{"compound": "alpha-Al2O3", "space_group": "R-3c", "system": "Ga on Al's site next to Mg on Al's site, charge -1, atom: Mg with 6 O at 1.94 to 2.09 Å, part of the defect", "method": "r2SCAN ΔSCF", "remark": "such values missed their lab check, which had only other elements; the frozen core may make Mg's shifts 10 to 20% too large", "Mg 2p core-level binding energy shift relative to substitutional Mg on the Al site in charge state -1 [eV]": 0.01, "Mg 2p initial-state CLS vs. Mg_Al (q = -1) [eV]": 0.02, "final-state screening term in ΔE_B(Mg 2p) relative to Mg_Al(q = -1) [eV]": -0.01}
{"compound": "gaseous CoCp(CO)(NCMe)", "system": "name: (acetonitrile)(carbonyl)(cyclopentadienyl)cobalt", "method": "ωB97M-V//ωB97X-D3(BJ)", "remark": "a ground state's spin is unsure", "Co 3d character of the orbital vacated on vertical ionization [%]": 72, "C 2p character of the orbital vacated on vertical ionization [%]": 22, "√⟨r²⟩ of the orbital emptied upon vertical ionization [angstrom]": 1.5}
{"compound": "pristine (110) facet of Cu", "system": "ordered monolayer of the phosphonic acid C18H39O3P (R-PO(OH)2 → RPO3H* + ½ H2, R = octadecyl), coverage 4.46 molecules nm⁻², 2 per surface cell", "method": "BEEF-vdW on rev-vdW-DF2 geometries", "remark": "not checked against measurements; a thicker slab binds a little more weakly", "energy change per molecule on reaction of the gas with the uncoated surface (negative if energy is released) [eV]": -2.44}
{"compound": "one additional Co atom in an sp²-bonded amorphous BN network", "system": "q = 0, average of the lowest-energy sites of the cells", "method": "DFT-r2SCAN", "remark": "the glass is a bond-switching model; charge or spin leaves the guest in some cells; an electronic state is unsure", "electrons lost by Co according to Bader charge analysis [e]": 0.73, "total magnetic moment [Bohr magnetons]": 1.7}
{"compound": "uncoated beta-Ga2O3(010)", "system": "ordered monolayer of the alcohol C10H5F17O (R-OH → RO* + H*, R = 1H,1H,2H,2H-perfluorodecyl, H* on a surface anion), coverage 2.91 molecules nm⁻², 2 per surface cell", "method": "rev-vdW-DF2", "remark": "this kind of calculation missed its lab check; such changes were mostly too negative", "surface-dipole contribution to the work function change on coating (vacuum-level step, no band bending) [eV]": -0.17}
{"compound": "COOH on Mo(110) with 3.6 preadsorbed PF3 per nm²", "system": "1.12 nm² of surface per periodic cell", "method": "rev-vdW-DF2", "remark": "this method missed its lab check on clean surfaces", "energy of formation from H2O(g), CH4(g) and H2(g) [eV]": 0.38, "coverage-induced change in adsorption energy from the clean surface (positive if weaker) [eV]": -0.18}
{"compound": "dimerized (100) surface of Si0.5Ge0.5 with (2×1) periodicity and one chlorine atom adsorbed on each dimer atom", "system": "C atom (in CH3; bonded to 3 H, and to Ge of the surface) of reacted GaMe3 (split into C2H6ClGa (with Cl from the slab, on Cl) and CH3 (on Ge)), at a coverage of 0.82/nm²", "method": "r2SCAN+rVV10", "remark": "one random arrangement of the alloy; other products may be lower", "interatomic distance between bonded C and H atoms [angstrom]": 1.09, "interatomic distance of the C-Ge bond (adsorbate to substrate) [angstrom]": 1.96, "vertical distance above the highest heavy atom of the adsorbate-free surface [angstrom]": -0.1}
{"compound": "amorphous Nb2O5", "system": "reaction Nb-O + HF → Nb-F + H-O of one molecule with one Nb-O bond, at one 1.9 Å bond picked as typical, with the attacked Nb bonded to 6 O, and the leaving O to 3 Nb at angles of 106° and 131° to the bond", "method": "r2SCAN+rVV10", "remark": "this method missed its lab check on reaction energies; a learned potential made the glass; the search is unsure in glasses with a metal; the attacked bond doesn't fully break", "E(product) − E(empty glass) − E(free molecule) [eV]": -0.09}